Calculated properties

At the hybrid DFT (HSE06) level, antifluorite Mg₂Sn shows a calculated least direct gap of 2.10 eV. Experimentally, it has a smallest direct gap of 1.2 eV. According to DFT (r2SCAN), skutterudite LaFe₃CoSb₁₂ (R3̄, No. 148) has a calculated least direct gap of 0.86 eV. At the hybrid DFT (HSE06) level, K3As7 (Cmc21) shows a calculated least direct gap of 2.12 eV and a calculated band gap with spin-orbit coupling of 1.81 eV. According to hybrid DFT (HSE06), Mg₂SnSiN₄ (I4̄2m, No. 121) has a calculated least direct gap of 3.18 eV.